DFT results

A free-standing 0.98 nm diameter [110] nanowire of IrAl (space group Pm3̄m) (24 atoms per unit cell, composition Al₁₂Ir₁₂, T = 300 K, transport along the wire axis) was studied in PBEsol + non-self-consistent spin-orbit coupling on rescaled r²SCAN geometries (remark: not checked against measurements), where its ballistic conductance for a Fermi level shift of -0.2 eV equals 5.88 G₀, its ballistic conductance for a Fermi level shift of -0.1 eV equals 5.62 G₀, its ballistic conductance for a Fermi level shift of +0.1 eV equals 5.89 G₀ and its ballistic conductance for a Fermi level shift of +0.2 eV equals 5.99 G₀.
A free-standing 0.58 nm diameter [110] nanowire of WSi2 (space group I4/mmm) (9 atoms per repeat, as W3Si6, 300 K, current along the wire) was studied in PBEsol on rescaled r²SCAN geometries (remark: not checked against measurements; partly reconstructed from the ideal cut), where its ballistic conductance for a Fermi level shift of -0.2 eV equals 1.64 G₀, its ballistic conductance for a Fermi level shift of -0.1 eV equals 2.63 G₀, its ballistic conductance for a Fermi level shift of +0.1 eV equals 4.48 G₀ and its ballistic conductance for a Fermi level shift of +0.2 eV equals 4.55 G₀.
Within PBEsol on rescaled r²SCAN geometries, a free-standing 0.6 nm diameter [111] nanowire of Mo₃Al (space group Pm3̄n) (16 atoms per unit cell, composition Al₄Mo₁₂, T = 300 K, transport along the wire axis) (remark: not checked against measurements; functionals differ widely on its moments; its moments gain little, and may vanish with more k-points) is found to have a ballistic conductance of 0.869 G₀, a conductance per unit cross-section in the ballistic limit of 0.241 ×10¹⁵ S/m², a conductance per unit cross section relative to bulk in the ballistic limit of 0.485, an electrical conductivity normalized to the bulk value for the same constant relaxation time of 0.123 and a G↑/(G↑ + G↓) in the ballistic limit (↑ = majority spin) of 54 %.
A free-standing 0.87 nm diameter [10-10] nanowire of Os (osmium) (space group P6₃/mmc) (longitudinal transport at 300 K, 20 atoms per period) was studied in PBEsol on rescaled r²SCAN geometries (remark: not checked against measurements; functionals differ widely on its moments), where its ballistic conductance equals 5.87 G₀, its conductance per unit cross-section in the ballistic limit equals 0.773 ×10¹⁵ S/m², its conductance per unit cross section relative to bulk in the ballistic limit equals 0.680 and its electrical conductivity normalized to the bulk value for the same constant relaxation time equals 0.181.
Within RPBE on rescaled r²SCAN geometries, a free-standing 2.16 nm diameter [100] nanowire of Al₃Sc (scandium trialuminide) (space group Pm3̄m) (88 atoms per unit cell, composition Al₆₆Sc₂₂, T = 300 K, transport along the wire axis) (remark: not checked against measurements; the k-mesh may miscount a channel) is found to have a ballistic conductance of 17.5 G₀, a conductance per unit cross-section in the ballistic limit of 0.360 ×10¹⁵ S/m², a conductance per unit cross section relative to bulk in the ballistic limit of 0.628 and an electrical conductivity normalized to the bulk value for the same constant relaxation time of 0.356.
A free-standing 1.06 nm diameter [100] nanowire of Nb (columbium) (space group Im3̄m) (longitudinal transport at 300 K, 16 atoms per period) was studied in PBEsol + non-self-consistent spin-orbit coupling on rescaled r²SCAN geometries (remark: not checked against measurements; the k-mesh may miscount a channel; run without spin, though it may be magnetic), where its ballistic conductance equals 11.7 G₀, its conductance per unit cross-section in the ballistic limit equals 1.05 ×10¹⁵ S/m², its conductance per unit cross section relative to bulk in the ballistic limit equals 0.533 and its electrical conductivity normalized to the bulk value for the same constant relaxation time equals 0.363.
A free-standing 0.6 nm diameter [100] nanowire of CoSi2 (space group Fm-3m) (12 atoms per repeat, as Co4Si8, 300 K, current along the wire) was studied in r2SCAN (remark: not checked against measurements; partly reconstructed from the ideal cut; magnetic here, unlike the bulk, perhaps spuriously), where its ballistic conductance for a Fermi level shift of -0.2 eV equals 1.23 G₀, its ballistic conductance for a Fermi level shift of -0.1 eV equals 0.518 G₀, its ballistic conductance for a Fermi level shift of +0.1 eV equals 0.526 G₀ and its ballistic conductance for a Fermi level shift of +0.2 eV equals 0.959 G₀.
A free-standing 0.6 nm diameter [110] nanowire of W (wolfram) (space group Im3̄m) (longitudinal transport at 300 K, 8 atoms per period) was studied in r2SCAN (remark: not checked against measurements; magnetic here, unlike the bulk, perhaps spuriously), where its ballistic conductance equals 3.22 G₀, its conductance per unit cross-section in the ballistic limit equals 0.876 ×10¹⁵ S/m², its conductance per unit cross section relative to bulk in the ballistic limit equals 1.11, its electrical conductivity normalized to the bulk value for the same constant relaxation time equals 0.344 and its G↑/(G↑ + G↓) in the ballistic limit (↑ = majority spin) equals 63 %.
Within PBEsol on rescaled r²SCAN geometries, a free-standing 0.64 nm diameter [0001] nanowire of Ru (space group P63/mmc) (10 atoms per repeat, 300 K, current along the wire) (remark: not checked against measurements) is found to have a ballistic conductance of 4.63 G₀, a conductance per unit cross-section in the ballistic limit of 1.14 ×10¹⁵ S/m², a conductance per unit cross section relative to bulk in the ballistic limit of 0.675, an electrical conductivity normalized to the bulk value for the same constant relaxation time of 0.178 and a G↑/(G↑ + G↓) in the ballistic limit (↑ = majority spin) of 54 %.
A free-standing 1.46 nm diameter [100] nanowire of RhAl (space group Pm-3m) (38 atoms per repeat, as Al19Rh19, 300 K, current along the wire) was studied in r2SCAN (remark: not checked against measurements), where its ballistic conductance for a Fermi level shift of -0.2 eV equals 13.4 G₀, its ballistic conductance for a Fermi level shift of -0.1 eV equals 11.2 G₀, its ballistic conductance for a Fermi level shift of +0.1 eV equals 10.3 G₀ and its ballistic conductance for a Fermi level shift of +0.2 eV equals 10.1 G₀.
A free-standing 0.44 nm diameter [100] nanowire of IrSi (iridium monosilicide) (space group Pnma) (6 atoms per unit cell, composition Ir₃Si₃, T = 300 K, transport along the wire axis) was studied in PBEsol on rescaled r²SCAN geometries (remark: not checked against measurements; partly reconstructed from the ideal cut; very sensitive to the Fermi level), where its ballistic conductance equals 0.633 G₀, its conductance per unit cross-section in the ballistic limit equals 0.322 ×10¹⁵ S/m², its conductance per unit cross section relative to bulk in the ballistic limit equals 1.61, its electrical conductivity normalized to the bulk value for the same constant relaxation time equals 1.37 and its G↑/(G↑ + G↓) in the ballistic limit (↑ = majority spin) equals 51 %.
A free-standing 1.32 nm diameter [100] nanowire of Ta (elemental tantalum) (space group Im3̄m) (longitudinal transport at 300 K, 25 atoms per period) was studied in r2SCAN (remark: not checked against measurements; magnetic here, unlike the bulk, perhaps spuriously; functionals differ widely on its moments), where its ballistic conductance equals 22.6 G₀, its conductance per unit cross-section in the ballistic limit equals 1.28 ×10¹⁵ S/m², its conductance per unit cross section relative to bulk in the ballistic limit equals 0.728, its electrical conductivity normalized to the bulk value for the same constant relaxation time equals 0.582 and its G↑/(G↑ + G↓) in the ballistic limit (↑ = majority spin) equals 53 %.
A free-standing 0.58 nm diameter [110] nanowire of MoSi2 (space group I4/mmm) (9 atoms per repeat, as Mo3Si6, 300 K, current along the wire) was studied in r2SCAN (remark: not checked against measurements; partly reconstructed from the ideal cut), where its ballistic conductance for a Fermi level shift of -0.2 eV equals 2.39 G₀, its ballistic conductance for a Fermi level shift of -0.1 eV equals 0.466 G₀, its ballistic conductance for a Fermi level shift of +0.1 eV equals 0.513 G₀ and its ballistic conductance for a Fermi level shift of +0.2 eV equals 1.99 G₀.
Within RPBE on rescaled r²SCAN geometries, a free-standing 0.48 nm diameter [0001] nanowire of MoP (molybdenum monophosphide) (space group P6̄m2) (4 atoms per unit cell, composition Mo₂P₂, T = 300 K, transport along the wire axis) (remark: not checked against measurements; partly reconstructed from the ideal cut) is found to have a ballistic conductance for a Fermi level shift of -0.2 eV of 1.57 G₀, a ballistic conductance for a Fermi level shift of -0.1 eV of 0.0675 G₀, a ballistic conductance for a Fermi level shift of +0.1 eV of 0.0383 G₀ and a ballistic conductance for a Fermi level shift of +0.2 eV of 0.739 G₀.
Within PBEsol + non-self-consistent spin-orbit coupling on rescaled r²SCAN geometries, a free-standing 0.6 nm diameter [100] nanowire of TaP (space group I41md) (6 atoms per repeat, as Ta3P3, 300 K, current along the wire) (remark: not checked against measurements) is found to have a ballistic conductance for a Fermi level shift of -0.2 eV of 4.98 G₀, a ballistic conductance for a Fermi level shift of -0.1 eV of 4.64 G₀, a ballistic conductance for a Fermi level shift of +0.1 eV of 4.72 G₀ and a ballistic conductance for a Fermi level shift of +0.2 eV of 4.07 G₀.
A free-standing 0.42 nm diameter [110] nanowire of CoSi (cobalt monosilicide) (space group P2₁3) (8 atoms per unit cell, composition Co₄Si₄, T = 300 K, transport along the wire axis) was studied in r2SCAN (remark: not checked against measurements; partly reconstructed from the ideal cut; magnetic here, unlike the bulk, perhaps spuriously; gapped, so only thermal carriers conduct and the value is very unsure), where its ballistic conductance equals 0.0024 G₀, its conductance per unit cross-section in the ballistic limit equals 0.0014 ×10¹⁵ S/m², its conductance per unit cross section relative to bulk in the ballistic limit equals 0.0204 and its electrical conductivity normalized to the bulk value for the same constant relaxation time equals 0.0231.
A free-standing 0.47 nm diameter [100] nanowire of Au (gold) (space group Fm3̄m) (longitudinal transport at 300 K, 4 atoms per period) was studied in r2SCAN (remark: not checked against measurements), where its ballistic conductance equals 3.00 G₀, its conductance per unit cross-section in the ballistic limit equals 1.36 ×10¹⁵ S/m², its conductance per unit cross section relative to bulk in the ballistic limit equals 1.57 and its electrical conductivity normalized to the bulk value for the same constant relaxation time equals 0.992.
Within r2SCAN, a free-standing 0.57 nm diameter [110] nanowire of RuAl (space group Pm-3m) (8 atoms per repeat, as Al4Ru4, 300 K, current along the wire) (remark: not checked against measurements; magnetic here, unlike the bulk, perhaps spuriously; functionals differ widely on its moments; its moments gain little, and may vanish with more k-points) is found to have a ballistic conductance for a Fermi level shift of -0.2 eV of 2.10 G₀, a ballistic conductance for a Fermi level shift of -0.1 eV of 1.90 G₀, a ballistic conductance for a Fermi level shift of +0.1 eV of 3.24 G₀ and a ballistic conductance for a Fermi level shift of +0.2 eV of 3.81 G₀.
A free-standing 1.19 nm diameter [10-10] nanowire of WC (space group P-6m2) (54 atoms per repeat, as W27C27, 300 K, current along the wire) was studied in PBEsol on rescaled r²SCAN geometries (remark: not checked against measurements; the k-mesh may miscount a channel), where its ballistic conductance equals 2.77 G₀, its conductance per unit cross-section in the ballistic limit equals 0.194 ×10¹⁵ S/m², its conductance per unit cross section relative to bulk in the ballistic limit equals 0.639, its electrical conductivity normalized to the bulk value for the same constant relaxation time equals 0.127 and its G↑/(G↑ + G↓) in the ballistic limit (↑ = majority spin) equals 50 %.
A free-standing 0.43 nm diameter [10-10] nanowire of Co (space group P63/mmc) (6 atoms per repeat, 300 K, current along the wire) was studied in RPBE on rescaled PBEsol geometries (remark: not checked against measurements; a lower magnetic state may have been missed), where its ballistic conductance for a Fermi level shift of -0.2 eV equals 1.99 G₀, its ballistic conductance for a Fermi level shift of -0.1 eV equals 2.02 G₀, its ballistic conductance for a Fermi level shift of +0.1 eV equals 3.77 G₀ and its ballistic conductance for a Fermi level shift of +0.2 eV equals 3.58 G₀.
A free-standing 0.55 nm diameter [110] nanowire of Mo2N (space group I41/amd) (12 atoms per repeat, as Mo8N4, 300 K, current along the wire) was studied in r2SCAN (remark: not checked against measurements; partly reconstructed from the ideal cut; magnetic here, unlike the bulk, perhaps spuriously; functionals differ widely on its moments; its moments gain little, and may vanish with more k-points; gapped, so only thermal carriers conduct and the value is very unsure), where its ballistic conductance equals 0.126 G₀, its conductance per unit cross-section in the ballistic limit equals 0.0410 ×10¹⁵ S/m², its conductance per unit cross section relative to bulk in the ballistic limit equals 0.0454 and its electrical conductivity normalized to the bulk value for the same constant relaxation time equals 0.0119.
A free-standing 0.62 nm diameter [100] nanowire of TaAs (tantalum monoarsenide) (space group I4₁md) (6 atoms per unit cell, composition Ta₃As₃, T = 300 K, transport along the wire axis) was studied in r2SCAN (remark: not checked against measurements), where its ballistic conductance equals 5.00 G₀, its conductance per unit cross-section in the ballistic limit equals 1.28 ×10¹⁵ S/m², its conductance per unit cross section relative to bulk in the ballistic limit equals 31.3 and its electrical conductivity normalized to the bulk value for the same constant relaxation time equals 31.1.
A free-standing 0.81 nm diameter [110] nanowire of ZrN (zirconium(III) nitride) (space group Fm3̄m) (14 atoms per unit cell, composition Zr₇N₇, T = 300 K, transport along the wire axis) was studied in PBEsol on rescaled r²SCAN geometries (remark: not checked against measurements; another spin state competes), where its ballistic conductance equals 3.35 G₀, its conductance per unit cross-section in the ballistic limit equals 0.507 ×10¹⁵ S/m², its conductance per unit cross section relative to bulk in the ballistic limit equals 0.442, its electrical conductivity normalized to the bulk value for the same constant relaxation time equals 0.135 and its G↑/(G↑ + G↓) in the ballistic limit (↑ = majority spin) equals 63 %.
A free-standing 0.57 nm diameter [010] nanowire of Ni₂Si (dinickel silicide) (space group Pnma) (9 atoms per unit cell, composition Ni₆Si₃, T = 300 K, transport along the wire axis) was studied in PBEsol on rescaled r²SCAN geometries (remark: not checked against measurements), where its ballistic conductance for a Fermi level shift of -0.2 eV equals 2.59 G₀, its ballistic conductance for a Fermi level shift of -0.1 eV equals 2.89 G₀, its ballistic conductance for a Fermi level shift of +0.1 eV equals 1.58 G₀ and its ballistic conductance for a Fermi level shift of +0.2 eV equals 3.92 G₀.
Within r2SCAN, a free-standing 0.59 nm diameter [110] nanowire of RhSi (rhodium monosilicide) (space group P2₁3) (14 atoms per unit cell, composition Rh₇Si₇, T = 300 K, transport along the wire axis) (remark: not checked against measurements) is found to have a ballistic conductance of 1.64 G₀, a conductance per unit cross-section in the ballistic limit of 0.468 ×10¹⁵ S/m², a conductance per unit cross section relative to bulk in the ballistic limit of 4.77 and an electrical conductivity normalized to the bulk value for the same constant relaxation time of 4.17.
Within PBEsol + non-self-consistent spin-orbit coupling on rescaled r²SCAN geometries, a free-standing 1.25 nm diameter [100] nanowire of NbAs (niobium monoarsenide) (space group I4₁md) (24 atoms per unit cell, composition Nb₁₂As₁₂, T = 300 K, transport along the wire axis) (remark: not checked against measurements; partly reconstructed from the ideal cut; functionals differ widely on its moments; its moments gain little, and may vanish with more k-points) is found to have a ballistic conductance of 3.75 G₀, a conductance per unit cross-section in the ballistic limit of 0.241 ×10¹⁵ S/m², a conductance per unit cross section relative to bulk in the ballistic limit of 5.19 and an electrical conductivity normalized to the bulk value for the same constant relaxation time of 2.02.
Within PBEsol on rescaled r²SCAN geometries, a free-standing 0.93 nm diameter [100] nanowire of RuSi (ruthenium monosilicide) (space group Pm3̄m) (16 atoms per unit cell, composition Ru₈Si₈, T = 300 K, transport along the wire axis) (remark: not checked against measurements; functionals differ widely on its moments; its moments gain little, and may vanish with more k-points) is found to have a ballistic conductance of 7.62 G₀, a conductance per unit cross-section in the ballistic limit of 0.871 ×10¹⁵ S/m², a conductance per unit cross section relative to bulk in the ballistic limit of 1.92 and an electrical conductivity normalized to the bulk value for the same constant relaxation time of 0.802.
Within r2SCAN, a free-standing 0.55 nm diameter [100] nanowire of Al (space group Fm-3m) (6 atoms per repeat, 300 K, current along the wire) (remark: not checked against measurements; partly reconstructed from the ideal cut) is found to have a ballistic conductance for a Fermi level shift of -0.2 eV of 5.00 G₀, a ballistic conductance for a Fermi level shift of -0.1 eV of 5.00 G₀, a ballistic conductance for a Fermi level shift of +0.1 eV of 5.03 G₀ and a ballistic conductance for a Fermi level shift of +0.2 eV of 5.55 G₀.
Within r²SCAN on rescaled PBEsol geometries, a free-standing 0.85 nm diameter [110] nanowire of CoAl (cobalt monoaluminide) (space group Pm3̄m) (20 atoms per unit cell, composition Al₁₀Co₁₀, T = 300 K, transport along the wire axis) (remark: not checked against measurements; very sensitive to the Fermi level) is found to have a ballistic conductance of 2.04 G₀, a conductance per unit cross-section in the ballistic limit of 0.281 ×10¹⁵ S/m², a conductance per unit cross section relative to bulk in the ballistic limit of 0.741, an electrical conductivity normalized to the bulk value for the same constant relaxation time of 0.505 and a G↑/(G↑ + G↓) in the ballistic limit (↑ = majority spin) of 66 %.
A free-standing 0.95 nm diameter [100] nanowire of PtAl (space group P2₁3) (24 atoms per unit cell, composition Al₁₂Pt₁₂, T = 300 K, transport along the wire axis) was studied in PBEsol on rescaled r²SCAN geometries (remark: not checked against measurements; very sensitive to the Fermi level), where its ballistic conductance equals 2.85 G₀, its conductance per unit cross-section in the ballistic limit equals 0.310 ×10¹⁵ S/m², its conductance per unit cross section relative to bulk in the ballistic limit equals 1.49 and its electrical conductivity normalized to the bulk value for the same constant relaxation time equals 0.670.
Within RPBE on rescaled r²SCAN geometries, a free-standing 0.86 nm diameter [110] nanowire of NiAl (nickel monoaluminide) (space group Pm3̄m) (20 atoms per unit cell, composition Al₁₀Ni₁₀, T = 300 K, transport along the wire axis) (remark: not checked against measurements) is found to have a ballistic conductance of 6.01 G₀, a conductance per unit cross-section in the ballistic limit of 0.775 ×10¹⁵ S/m², a conductance per unit cross section relative to bulk in the ballistic limit of 0.778 and an electrical conductivity normalized to the bulk value for the same constant relaxation time of 0.478.
Within r2SCAN, a free-standing 1.06 nm diameter [111] nanowire of Rh (elemental rhodium) (space group Fm3̄m) (longitudinal transport at 300 K, 42 atoms per period) (remark: not checked against measurements; magnetic here, unlike the bulk, perhaps spuriously; functionals differ widely on its moments; the k-mesh may miscount a channel) is found to have a ballistic conductance of 4.76 G₀, a conductance per unit cross-section in the ballistic limit of 0.421 ×10¹⁵ S/m², a conductance per unit cross section relative to bulk in the ballistic limit of 0.190, an electrical conductivity normalized to the bulk value for the same constant relaxation time of 0.0368 and a G↑/(G↑ + G↓) in the ballistic limit (↑ = majority spin) of 50 %.